Al4Ga3BN8 (space group Cm, no. 8), neutral Ga-on-Al antisite (Ga_Al) (site 2 of 3), 32-atom supercell by r2SCANh => calculated widest band gap in the vicinity of the Fermi level 4.100 eV, calculated ε(lowest unoccupied) − ε(highest occupied) 4.100 eV
Ir (space group R-3m), (10-11) surface, 11.7 Å film by hybrid DFT (HSE06) => electronic DOS in a window of about ±0.2 eV centered on the Fermi energy 0.912 states/eV per atom
Cu5Sc6Mg (space group Cmmm, no. 65), neutral vacant Sc site (Va_Sc) (next to 6 Cu, 2 Mg and 6 Sc), vs. pure elements, 36 atoms/cell by hybrid DFT (HSE06) (remark: doubtful: it includes the strain energy of another functional's geometry) => defect formation energy 0.6 eV
Y6NiIn2 (space group P-62m), neutral Y vacancy (14-fold site), 27-atom cell by hybrid DFT (HSE06) => electronic DOS in a window of about ±0.4 eV centered on the Fermi energy 0.877 states/eV per atom
lithium chromium diphosphate (LiCrP2O7) (space group P21, no. 4), neutral vacant O site (Va_O) (site 1 of 7), 44-atom supercell by r2SCAN+rVV10 => total spin magnetic moment of the cell 12 μ_B, maximum spin magnetic moment on a single atom 2.618 μ_B
(11-20) GaIn2P2As surface (space group P-3m1, no. 164), film thickness 9.5 Å by HSEsol => calculated energy band gap 0.0 eV
(001) Ga3ZnLa surface (space group P21/m, no. 11), film thickness 5.7 Å by DFT (PBEsol) (remark: doubtful) => electron work function 3.7 eV
stannite Cu2HgSiTe4 (space group I-42m), Bi substituting for Hg, 1 in 5 by PET-OMat-S (machine-learned potential) => energy of substitution 0.9 eV
Si6CGe5 (space group Pm, no. 6), neutral vacant Si site (Va_Si) (site 2 of 6), 24-atom supercell by DFT (PBEsol) => electronic DOS in a window of about ±0.4 eV centered on the Fermi energy 0.200 states/eV per atom
CsVP2S7 (space group C2), neutral S vacancy (site 2 of 4), 33-atom cell, from the pure elements by hybrid DFT (HSE06) => defect formation energy 1.2 eV
germanium ditelluride (GeTe2) (space group I-42d, no. 122), (110) face, film thickness 10.3 Å by DFT-LDA (remark: doubtful: it includes the strain energy of another functional's geometry) => surface energy per unit area 0.4 J/m2
Bi3SbSeTe5 (space group R3m, no. 160), I replacing Se (I_Se), 1 out of 4 by r2SCAN+rVV10 (remark: doubtful: it includes the strain energy of another functional's geometry) => energy of substitution 0.3 eV
(111) NiCo3 surface (space group Pm-3m, no. 221), film thickness 4.0 Å by DFT (PBEsol) => average nearest-neighbor distance ⟨d_NN⟩ 2.359 Å, slab thickness d between the centres of the outermost atoms 1.951 Å, closest atom–atom distance 2.350 Å
HgMgSe2 (space group I-42d, no. 122), neutral Hg-on-Mg antisite (Hg_Mg), 32-atom supercell by hybrid DFT (HSE06) => calculated widest band gap in the vicinity of the Fermi level 1.419 eV, calculated ε(lowest unoccupied) − ε(highest occupied) 1.419 eV
(100) K5H4F surface (space group Immm, no. 71), film thickness 5.9 Å by DFT (PBEsol) => surface energy per unit area 0.4 J/m2
SnMnF6 (space group P-1, no. 2), Mg replacing Mn (Mg_Mn), 1 out of 4 by DD-RSH-CAM => calculated widest band gap in the vicinity of the Fermi level 8.534 eV, calculated ε(lowest unoccupied) − ε(highest occupied) 8.534 eV, total spin magnetic moment of the cell 5 μ_B, maximum spin magnetic moment on a single atom 4.561 μ_B
SnNi2Se3 (space group P-3m1) by DFT (r2SCAN) => bulk modulus B 63 GPa
Hf3CrAl2C2 (space group P3m1), Si substituting for C (next to 3 Cr and 3 Hf), 1 in 8 by hybrid DFT (HSE06) => total spin magnetic moment of the cell 9.537 μ_B, maximum spin magnetic moment on a single atom 2.867 μ_B
CdP2 (space group P1) by hybrid DFT (HSE06) => a 7.531 Å, cell length b 7.530 Å, c lattice constant 9.935 Å
RhPdCu6 (space group P4/mmm), neutral Pd vacancy, 32-atom cell, from the pure elements by hybrid DFT (HSE06) (remark: doubtful: it includes the strain energy of another functional's geometry) => defect formation energy 1.7 eV
Nb5B2As (space group Fmmm, no. 69), neutral B-on-As antisite (B_As), 32-atom supercell by DFT (r2SCAN) => average nearest-neighbor outward relaxation at the defect site -0.061 Å, greatest distance moved by any host atom 0.080 Å
In6Ti5Hf (space group Immm, no. 71) by DFT (r2SCAN) => electronic DOS in a window of about ±0.4 eV centered on the Fermi energy 0.732 states/eV per atom
cadmium diiodide (CdI2) (space group P-3m1, no. 164), Se replacing I (Se_I) (site 2 of 5), 1 out of 30 by r2SCAN+D3(BJ) => calculated widest band gap in the vicinity of the Fermi level 1.963 eV, calculated ε(lowest unoccupied) − ε(highest occupied) 0.466 eV; vs observed: undoped CdI2 (phase not stated): band gap 3.5 eV
Mn12Ti (space group C2/m, no. 12), neutral vacant Mn site (Va_Mn) (14-fold site), 26-atom supercell by DFT (PBEsol) (remark: doubtful: the result may have an error that comes from the set-up or the analysis) => average nearest-neighbor outward relaxation at the defect site -0.058 Å